Calculated properties

Formula, Symmetry, System, Method, Remark, Result
BaZrTe6, Amm2, "2D sheet, 1 layer thick", DFT-LDA, -, mean density of states in a window of roughly ±0.2 eV centred on E_F 0.402 states/eV per atom
In2BAs3, P3m1, -, DFT (PBE), -, mean density of states in a window of roughly ±0.2 eV centred on E_F 0.068 states/eV per atom
VNiSi (110) surface, F-43m, 5.7 Å slab, DFT (PBEsol), doubtful, mean density of states in a window of roughly ±0.2 eV centred on E_F 0.569 states/eV per atom; spin polarisation near the Fermi level -10.40 %
CuIn4, Ccce, -, r2SCAN meta-GGA, -, mean density of states in a window of roughly ±0.2 eV centred on E_F 0.337 states/eV per atom
PbSi3C3Sn, R3m, "2D sheet, 1 layer thick", optB88-vdW, -, mean density of states in a window of roughly ±0.2 eV centred on E_F 0.225 states/eV per atom
Ti2Ga (10-10) surface, P6_3/mmc, 15.5 Å slab, DFT (PBEsol), -, mean density of states in a window of roughly ±0.2 eV centred on E_F 1.412 states/eV per atom
PtGe2, Pnnm, -, r2SCAN meta-GGA, -, mean density of states in a window of roughly ±0.2 eV centred on E_F 0.332 states/eV per atom
InSb, -, "slab cut parallel to the (010) plane, t ≈ 9 Å, outermost Sb atoms replaced with P", DFT-LDA, doubtful, mean density of states in a window of roughly ±0.2 eV centred on E_F 0.486 states/eV per atom
SnGe, P63mc, -, DFT (PBEsol), -, mean density of states in a window of roughly ±0.2 eV centred on E_F 0.038 states/eV per atom
Ta2NbN3, P-62m, "(10-10) surface, 9.0 Å film", optB88-vdW, -, mean density of states in a window of roughly ±0.2 eV centred on E_F 0.501 states/eV per atom
CsCl-type FeAl (110) surface, -, 10.1 Å slab, DFT (PBE), -, mean density of states in a window of roughly ±0.2 eV centred on E_F 0.970 states/eV per atom; spin polarisation near the Fermi level -51.14 %; maximum local spin moment 2.040 Bohr magnetons
Ta2W2CN3 (11-20) surface, P3m1, 4.4 Å slab, DFT (PBEsol), -, mean density of states in a window of roughly ±0.2 eV centred on E_F 0.720 states/eV per atom
Si3C (100) surface, Pmn2_1, 5.0 Å slab, PW91, -, mean density of states in a window of roughly ±0.2 eV centred on E_F 0.185 states/eV per atom
La2Rh2Cd, P4/mbm, -, DFT (PBEsol), -, mean density of states in a window of roughly ±0.2 eV centred on E_F 0.720 states/eV per atom
AgCuAl3 (11-20) surface, P3m1, 8.4 Å slab, PBE+D3(BJ), doubtful, mean density of states in a window of roughly ±0.2 eV centred on E_F 0.254 states/eV per atom
TiPtSi2 (010) surface, P2_1/m, 5.6 Å slab, WC, -, mean density of states in a window of roughly ±0.2 eV centred on E_F 0.714 states/eV per atom